Computed values

Q: What does MACE-MPA-0 (machine-learned potential) give for VNi8 in I4/mmm, No. 139?
A: The lowest Γ-point phonon frequency excluding acoustic modes (imaginary reported as negative) is 154.2 cm^-1.

Q: What does DFT-r2SCAN give for NbCoNiAl in F-43m, No. 216 (+2% strain along [111], no Poisson relaxation)?
A: The lowest Γ-point phonon frequency excluding acoustic modes (imaginary reported as negative) is 163.3 cm^-1.

Q: What does MACE-MPA-0 (machine-learned potential) give for MgLa2Y in P4mm, No. 99 ((001) in-plane biaxial strain of -0.8%)?
A: The lowest Γ-point phonon frequency excluding acoustic modes (imaginary reported as negative) is 61.88 cm^-1.

Task: estimate the DFT-r2SCAN result for Sc3HfZr2Ni6 in C2/m, No. 12 ((001) in-plane biaxial strain of +2%).
Answer: lowest Γ-point phonon frequency excluding acoustic modes (imaginary reported as negative) -43.16 cm^-1

Q: What does SevenNet-0 (machine-learned potential) give for SrRh3Zn2 in P6/mmm?
A: The lowest Γ-point phonon frequency excluding acoustic modes (imaginary reported as negative) is 15.24 cm^-1.

Task: estimate the HISS result for YTiPdCu in F-43m, No. 216.
Answer: lowest Γ-point phonon frequency excluding acoustic modes (imaginary reported as negative) 79.80 cm^-1

Task: estimate the DFT-PBEsol result for Sr5MgO6 in C2/m (+1% biaxial strain in the (100) plane).
Answer: lowest Γ-point phonon frequency excluding acoustic modes (imaginary reported as negative) -91.69 cm^-1, mean high-frequency relative permittivity 3.883 and zero-frequency electronic refractive index (directional average) 1.970

Task: estimate the DFT-PBEsol result for MgSiP2O8 in C2/m, No. 12.
Answer: lowest Γ-point phonon frequency excluding acoustic modes (imaginary reported as negative) 139.7 cm^-1, mean high-frequency relative permittivity 2.943, mean κ_lat (T = 300 K) 8.945 W/m·K, directionally averaged lattice thermal conductivity at room temperature without isotope scattering 8.997 W/m·K and zero-frequency electronic refractive index (directional average) 1.715

Task: estimate the MACE-MPA-0 (machine-learned potential) result for Sc6WO12 in R-3, No. 148.
Answer: lowest Γ-point phonon frequency excluding acoustic modes (imaginary reported as negative) 146.2 cm^-1

Task: estimate the DFT-PBEsol result for macedonite (PbTiO3) ((110) in-plane biaxial strain of +2%).
Answer: lowest Γ-point phonon frequency excluding acoustic modes (imaginary reported as negative) 87.52 cm^-1 and κ_lat ⊥ c at room temperature 4.980 W/m·K
Experiment gives unstrained PbTiO3 (P4mm) a thermal conductivity of 2 W/(m K) (single crystal).

Task: estimate the HSE06+D3(BJ) result for NbBrCl in P3m1, No. 156 (remark: doubtful: the cells may be in different spin or electronic states, so their differences needn't come from the stated change).
Answer: lowest Γ-point phonon frequency excluding acoustic modes (imaginary reported as negative) 169.5 cm^-1

Q: What does DFT-r2SCAN give for TiRh2Al3 in P4/mmm, No. 123 ((001) in-plane biaxial strain of -0.75%)?
A: The lowest Γ-point phonon frequency excluding acoustic modes (imaginary reported as negative) is 118.4 cm^-1.